DFT results

Formula	Space group	Case	Functional	Result
Hg2Zn3S2Te3	R3m, #160	-	DFT (r2SCAN)	lowest optical phonon frequency at Γ (imaginary shown as negative) 18.70 cm-1
LuScV2O8	I-4m2	-	HISS	direction-averaged hole mass m_h (harmonic mean) 4.231 m_e; Hill shear modulus 59.43 GPa; polycrystalline Young's modulus (Hill) 158.8 GPa; maximum phonon frequency at Γ (simulation cell) 997.1 cm-1; alloy formation enthalpy from the I41/amd parent compounds ScVO4 and LuVO4 9.414 meV/atom; Poisson's ratio (Hill) 0.336
Y3Sc2InN6	P3m1, #156	-	revPBE0	calculated direct gap E_g,dir 2.737 eV
ScZrCoZn	P4mm, #99	[001], [100] shear strain component = +1.5%	DFT (r2SCAN)	density of states N(E) averaged over approximately E_F ± 0.2 eV 0.618 states/eV per atom; Fermi velocity averaged over the Fermi surface 3.052 10⁵ m/s; spin polarization near the Fermi level 1.67 %; largest local magnetic moment (spin contribution) 1.478 μ_B; energy relative to the unstrained structure 0.824 meV/atom; shear stress τ 1.024 GPa